{"formula": "SnSiC2", "sg": "P-4m2", "xc": "GW (G0W0@PBE)", "calculated smallest direct gap [eV]": 2.691}
{"formula": "NaSnP", "sg": "P6₃mc", "xc": "r²SCAN+D3(BJ)", "volume per atom [Å3/atom]": 25}
{"formula": "TiNb₃Li₄", "sg": "Im3̄m", "case": "-1% equibiaxial strain in (111)", "xc": "DFT (PBEsol)", "electronic DOS in a window of about ±0.2 eV centered on the Fermi energy [states/eV per atom]": 0.526, "E(ε) − E(0) [meV per atom]": 1.615, "mean in-plane stress σ_∥ (positive = tensile) [GPa]": -1.768}
{"formula": "Pt3PdGe2Si2", "sg": "Pm", "case": "+1.6% uniaxial strain along [001]", "xc": "DFT (r2SCAN)", "volume per atom [Å3/atom]": 16}
{"formula": "ZrGeO₄", "sg": "P4̄m2", "xc": "DFT (r2SCAN)", "remark": "doubtful: it includes the strain energy of another functional's geometry", "formation energy from the elements [eV/atom]": -2.5}
{"formula": "AgCoO₂", "sg": "R3̄m", "case": "uniaxial strain ε = +1.5% along [0001]", "xc": "DFT (r2SCAN)", "remark": "without LO-TO splitting", "highest Γ-point phonon frequency [cm⁻¹]": 648}
{"formula": "Si6Ge5Sn", "sg": "P3m1", "xc": "PET-OMat-S (machine-learned potential)", "remark": "without LO-TO splitting", "highest Γ-point phonon frequency [cm⁻¹]": 460}
{"formula": "Pd₂GaAl₃", "sg": "Fmm2", "xc": "PET-OMat-S (machine-learned potential)", "Hill shear modulus [GPa]": 15.98, "isotropic Young's modulus in the Voigt–Reuss–Hill (VRH) scheme [GPa]": 45.45}